[PBEsol] AlAs (F-43m, No. 216), tensile axis ∥ [211], all other σ_ij = 0 (remark: not checked against measurements): engineering tensile strain at the peak stress = 20 %
[PBEsol] CoAl (Pm-3m, No. 221), tensile axis ∥ [100], all other σ_ij = 0 (remark: not checked against measurements; in r2SCAN an instability sets in before the peak): engineering tensile strain at the peak stress = 60 %
[r2SCAN] Al3Sc (Pm-3m, No. 221), L1_2 structure, uniaxial tension along [211], all other stress components relaxed (remark: not checked against measurements; in r2SCAN an instability sets in before the peak): engineering tensile strain at the peak stress = 22.5 %